Simulation summary

In-Ga-O in the amorphous phase (In:Ga at. ratio 1:5), Ga atom (bonded to 5 O; 2.95 Å from the defect) at interstitial H (charge -1; as a hydroxyl; nearest metals Ga at 2.5 Å, In at 2.7 Å, Ga at 2.7 Å, Ga at 2.9 Å and Ga at 2.9 Å) by r2SCAN (remark: such values missed their lab check; a learned potential made the glass; metals trap two of the electrons, and in HSE06 such forms are almost never as stable as charge +1) -> ⁷¹Ga C_Q -9.8 MHz, quadrupolar asymmetry parameter ηQ 0.81
amorphous In-Ga-Zn-O (In:Ga:Zn = 1:4:1), Ga atom (bonded to 4 O; 3.74 Å from the defect) at an O vacancy (charge 0; the missing O was bonded to 2 Ga and 1 Zn; nearest metals Ga at 1.5 Å, Ga at 1.6 Å, Zn at 2.2 Å, Zn at 3.6 Å and Zn at 3.6 Å) by HSE06 on r2SCAN geometries (remark: such values missed their lab check; a learned potential made the glass) -> ⁷¹Ga C_Q 22.2 MHz
Ga-Zn-O in the amorphous phase (Ga:Zn at. ratio 5:1), Ga atom (bonded to 5 O at 1.83 to 2.08 Å), defect-free, melt-quenched sample 3 by LAK on r2SCAN geometries (remark: such values missed their lab check; a learned potential made the glass) -> ⁷¹Ga C_Q 23.9 MHz
Ga-Zn-O in the amorphous phase (Ga:Zn at. ratio 2:1), Ga atom (bonded to 5 O; to 4 O without the defect; 3.70 Å from the defect) at interstitial H (charge -1; as a hydroxyl; nearest metals Ga at 2.4 Å, Zn at 2.5 Å, Zn at 2.7 Å, Ga at 3.2 Å and Ga at 3.2 Å) by LAK on r2SCAN geometries (remark: such values missed their lab check; a learned potential made the glass; metals trap two of the electrons) -> ⁷¹Ga C_Q -19.9 MHz
In-Ga-O in the amorphous phase (In:Ga at. ratio 1:2), Ga atom (bonded to 5 O; 3.36 Å from the defect) (the lower in coupling of 2 such) at an O vacancy holding one H (charge -1; as H on metal; the missing O was bonded to 2 In and 2 Ga; nearest metals In at 1.8 Å, Ga at 2.0 Å, In at 2.1 Å, Ga at 2.5 Å and Ga at 3.7 Å) by HSE06 on r2SCAN geometries (remark: such values missed their lab check; a learned potential made the glass; metals trap two of the electrons, and in HSE06 such forms are almost never as stable as charge +1) -> ⁷¹Ga C_Q -14.9 MHz
In-Ga-O in the amorphous phase (In:Ga at. ratio 1:1), Ga atom (bonded to 4 O; 3.93 Å from the defect) at an O vacancy (charge 0; the missing O was bonded to 3 In and 1 Ga; nearest metals Ga at 1.6 Å, In at 2.1 Å, In at 2.6 Å, In at 2.6 Å and Ga at 3.6 Å) by HSE06 on r2SCAN geometries (remark: such values missed their lab check; a learned potential made the glass) -> ⁷¹Ga C_Q 20.8 MHz
amorphous form of Ga2O3, Ga atom (bonded to 4 O at 1.83 to 1.85 Å), defect-free, melt-quenched sample 8 by LAK on r2SCAN geometries (remark: such values missed their lab check; a learned potential made the glass) -> ⁷¹Ga C_Q 14.7 MHz
amorphous In-Ga-Zn-O (In:Ga:Zn = 1:3:2), Ga atom (bonded to 4 O; to 5 O without the defect; 2.42 Å from the defect) at an O vacancy (charge +2; the missing O was bonded to 1 In, 2 Ga and 1 Zn; nearest metals In at 2.1 Å, Zn at 2.3 Å, Ga at 2.4 Å, Ga at 2.4 Å and In at 2.8 Å) by HSE06 on r2SCAN geometries (remark: such values missed their lab check; a learned potential made the glass) -> ⁷¹Ga C_Q -11.8 MHz
amorphous In-Ga-Zn-O (In:Ga:Zn = 2:3:1), Ga atom (bonded to 4 O at 1.81 to 1.89 Å) (the 3rd highest in coupling of 3 such), defect-free, melt-quenched sample 4 by r2SCAN with semicore states (remark: such values missed their lab check; a learned potential made the glass) -> ⁷¹Ga C_Q -23.2 MHz
Ga-Zn-O in the amorphous phase (Ga:Zn at. ratio 1:1), Ga atom (bonded to 4 O; 3.11 Å from the defect) at interstitial H (charge +1; as a hydroxyl; nearest metals Ga at 2.4 Å, Zn at 2.6 Å, Ga at 2.7 Å, Zn at 2.9 Å and Ga at 3.1 Å) by r2SCAN (remark: such values missed their lab check; a learned potential made the glass) -> ⁷¹Ga C_Q 8.8 MHz, quadrupolar asymmetry parameter ηQ 0.25
amorphous In-Ga-Zn-O (In:Ga:Zn = 3:2:1), Ga atom (bonded to 4 O; 3.66 Å from the defect) at an O vacancy holding one H (charge -1; as H on metal; the missing O was bonded to 2 In and 2 Ga; nearest metals Ga at 1.6 Å, In at 2.1 Å, Ga at 2.2 Å, In at 2.8 Å and Zn at 3.4 Å) by r2SCAN (remark: such values missed their lab check; a learned potential made the glass; it may ionize in a larger cell; metals trap two of the electrons, and in HSE06 such forms are almost never as stable as charge +1) -> ⁷¹Ga C_Q 19.9 MHz, quadrupolar asymmetry parameter ηQ 0.30